{"formula": "Mg7Pd2Ag", "sg": "P3m1", "xc": "MACE-MPA-0 (machine-learned potential)", "formation energy from the elements [eV per atom]": -0.31}
{"formula": "BaRh2B2", "sg": "I4/mmm", "xc": "MACE-MPA-0 (machine-learned potential)", "formation energy from the elements [eV per atom]": -0.49}
{"formula": "In3S4", "sg": "Cmmm", "xc": "PET-OMAD-S (machine-learned potential)", "formation energy from the elements [eV per atom]": -0.56}
{"formula": "FeNi5", "sg": "P4/mmm", "xc": "HSE06", "remark": "doubtful: it includes the strain energy of another functional's geometry", "formation energy from the elements [eV per atom]": -0.05}
{"formula": "Mo2RuCu", "sg": "P4mm", "xc": "MACE-MPA-0 (machine-learned potential)", "formation energy from the elements [eV per atom]": 0.21}
{"formula": "LaScIn", "sg": "P4/nmm", "xc": "LDA", "remark": "doubtful: it includes the strain energy of another functional's geometry", "formation energy from the elements [eV per atom]": -0.36}
{"formula": "ordered Hg0.5Zn0.5S0.5Se0.5", "sg": "Pm", "xc": "PET-MAD-S 1.6 (machine-learned potential)", "formation energy from the elements [eV per atom]": -0.56}
{"formula": "In6NSb2PAs2", "sg": "Cm", "xc": "MS-PBEl", "remark": "doubtful: it includes the strain energy of another functional's geometry", "formation energy from the elements [eV per atom]": 0.00}
{"formula": "RbAlS2", "sg": "Ama2", "xc": "PET-MAD-S 1.6 (machine-learned potential)", "formation energy from the elements [eV per atom]": -1.53}
{"formula": "NbWS2Se2", "sg": "C2/m", "case": "nanosheet, 1 layer", "xc": "HSE06+D3(BJ)", "remark": "doubtful: it includes the strain energy of another functional's geometry", "formation energy from the elements [eV per atom]": -0.78}
{"formula": "TiMo3Ga2C2", "sg": "P3m1", "xc": "r²SCAN+D3(BJ)-ATM", "remark": "doubtful: it includes the strain energy of another functional's geometry", "formation energy from the elements [eV per atom]": -0.38}
{"formula": "six-layer hexagonal BaRuO3", "xc": "MS0", "remark": "doubtful: it includes the strain energy of another functional's geometry", "formation energy from the elements [eV per atom]": -1.97}